Calculated properties

Formula	Space group	Case	Functional	Mean outward shift of the defect site's first shell of neighbours [Å]	Largest shift of a host atom [Å]
IrAl2O6	P42/mnm, no. 136	neutral O vacancy (VO) (site 2 of 2), 36-atom supercell	DFT-r2SCAN	0.196	0.291
Ga4Se3S	C2/m, no. 12	neutral Se vacancy (VSe) (site 2 of 3), 32-atom supercell	r2SCAN+D3(BJ)	-0.105	0.480
Sc2Ni5Cu5	Pmmm	neutral Sc vacancy (next to 10 Cu and 8 Ni), 24-atom cell	DFT-r2SCAN	-0.007	0.126
Mn12Ge5	R32, no. 155	neutral Mn vacancy (VMn) (9-fold site), 34-atom supercell	DFT-r2SCAN	-0.060	0.182
Zr3TiN4	Cmmm	neutral N vacancy (next to 1 Ti and 5 Zr), 32-atom cell	DFT-r2SCAN	0.048	0.108
Sc2Co3Ga	R-3m, no. 166	neutral Ga vacancy (VGa), 24-atom supercell	DFT-r2SCAN	-0.090	0.090
Al6P4AsSb	Pm, no. 6	neutral As vacancy (VAs), 48-atom supercell	DFT-r2SCAN	-0.238	0.665
Cd4SnGeO8	F-43m, no. 216	neutral Sn-on-Ge antisite defect (SnGe), 56-atom supercell	DFT-r2SCAN	0.184	0.184